Calculated properties

crystal & symmetry & system & method & remark & result \\
\hline
NiP2 & Pnnm & on the lattice of NiAs2 & DFT-r2SCAN & - & density of states within about 0.2 eV of the Fermi level 0.374 states/eV per atom \\
LaNi2Sn & R-3m & - & DFT-r2SCAN & - & density of states within about 0.2 eV of the Fermi level 0.794 states/eV per atom; mean Fermi velocity 3.783 10⁵ m/s; Drude plasma energy (mean over directions) 4.581 eV; Drude plasma energy (in the basal plane) 5.066 eV; resistivity times mean free path, ρλ (mean over directions) 11.76 10⁻¹⁶ Ω m²; resistivity times mean free path, ρλ (in the basal plane) 9.697 10⁻¹⁶ Ω m² \\
Ta2AlC & R-3m, No. 166 & - & vdW-DF & - & density of states within about 0.2 eV of the Fermi level 0.673 states/eV per atom; mean Fermi velocity 3.999 10⁵ m/s \\
AuCdCuZn & F-43m, No. 216 & - & DFT-r2SCAN & - & density of states within about 0.2 eV of the Fermi level 0.238 states/eV per atom; mean Fermi velocity 14.30 10⁵ m/s; Drude plasma energy (mean over directions) 9.105 eV; resistivity times mean free path, ρλ (mean over directions) 8.547 10⁻¹⁶ Ω m² \\
Pd2AgZn & Fm-3m, No. 225 & external pressure of 4 GPa & BEEF-vdW & - & density of states within about 0.2 eV of the Fermi level 0.209 states/eV per atom; mean Fermi velocity 8.806 10⁵ m/s \\
CaCu2In & Fm-3m, No. 225 & - & DFT (LDA) & - & density of states within about 0.2 eV of the Fermi level 0.469 states/eV per atom; mean Fermi velocity 7.319 10⁵ m/s \\
Au3Cu & Pm-3m & +2% biaxial strain in the (110) plane, other dimensions held & DFT-PBEsol & doubtful: the k-mesh, or the interpolation on it, may be too coarse & density of states within about 0.2 eV of the Fermi level 0.330 states/eV per atom; mean Fermi velocity 8.334 10⁵ m/s \\
Sb4GaNAs4 & I-4, No. 82 & - & DFT-PBEsol & - & density of states within about 0.2 eV of the Fermi level 0.223 states/eV per atom \\